Computed values

## La$_{2}$Zn$_{4}$AlGa$_{3}$ (C222)
optB88-vdW results
remark: doubtful: it includes the strain energy of another functional's geometry
energy of formation: -0.5 eV per atom

## YBiO$_{4}$ (C2/c)
hybrid DFT (HSE06) results
calculated band gap: 2.2 eV

## LaYAgMg (P4mm)
PET-MAD-S 1.6 (machine-learned potential) results
remark: doubtful: it relaxed to a cell whose proportions differ from the given one's by over 8%
shear modulus (Hill average): 17.75 GPa
Young's modulus (Hill average): 46.98 GPa
elastic constant C11: 57.60 GPa
elastic constant C12: 33.85 GPa
elastic constant C13: 39.87 GPa
elastic constant C33: 56.54 GPa

## WCo$_{2}$Ga (P4/mmm)
MACE-MPA-0 (machine-learned potential) results
volume: 12 Å³ per atom

## Ti3Cu (Pm-3n)
N12 results
calculated band gap: 0.0 eV

## MgAu2ZnIn (P3m1)
vdW-DF3-opt1 results
density of states within about 0.2 eV of the Fermi level: 0.262 states/eV per atom

## K2AuF (R-3m)
vdW-DF2 results
lowest optical phonon at the zone centre (negative if imaginary): 72.21 cm⁻¹

## RbLi2H3 (#71)
DFT-PBEsol results
remark: without LO-TO splitting
top optical phonon: 976 cm⁻¹

## zirconium monogermanide (ZrGe) (F-43m)
OFR2 results
volume: 28 Å³ per atom

## Nb$_{5}$Mo$_{3}$ (P4/mmm), at 1.5 GPa
DFT (r2SCAN) results
remark: without LO-TO splitting
top optical phonon: 253 cm⁻¹

## BaAgZn$_{6}$ (P4/mmm)
PET-OMat-S (machine-learned potential) results
energy of formation: -0.1 eV per atom

## TiMoRu3Co3 (P4mm)
rVV10 results
volume: 13 Å³ per atom

## Ti$_{2}$CoPtNi$_{2}$Zn$_{2}$ (C222)
DFT (r2SCAN) results
mean distance from Co to its 12 nearest neighbours: 2.616 Å

## TaWMoAs$_{3}$ (R3)
DFT (r2SCAN) results
resistivity at 300 K: 22 μΩ cm

## CoAl$_{2}$ (Fm-3m)
SevenNet-l3i5 (machine-learned potential) results
shear modulus (Hill average): 30.53 GPa
Young's modulus (Hill average): 83.46 GPa
elastic constant C11: 143.4 GPa
elastic constant C12: 84.90 GPa
elastic constant C44: 31.40 GPa
Poisson's ratio (Hill average): 0.367

## CdAlBiS (R3m)
DFT (r2SCAN) results
bulk modulus: 49 GPa